Calculated properties

At the r2SCAN+rVV10 level, PtTe [No. 166] shows a longitudinal elastic wave velocity of 3.02 km/s, a transverse speed of sound of 1.57 km/s and a Debye temperature (ΘD) of 179 K.